Simulation summary

## LaWBO6 [P21, #4]
HSE06 results
calculated band gap: 5.6 eV